First-principles data

a bilayer of GaSe-type GaInS2 (S-In-Ga-S from the bottom) on ZrS2 in AbC BccB stacking (stacking written from the bottom layer up, anion sites capitalized, lattice mismatch fully accommodated by strain) was studied in r2SCAN+rVV10 (remark: not checked against measurements), where its energy relative to AbC AbbA stacking equals 9.06 meV per unit cell, its distance from the top atomic plane of the lower layer to the bottom atomic plane of the upper layer equals 3.114 Å, its electrostatic potential difference (vacuum above minus vacuum below) equals 416.3 mV, its interlayer shear mode frequency in the rigid-layer approximation equals 14.0 cm⁻¹, its out-of-plane rigid-layer mode frequency equals 33.0 cm⁻¹ and its electron transfer from the bottom layer to the top layer equals 0.09 ×10¹² cm⁻².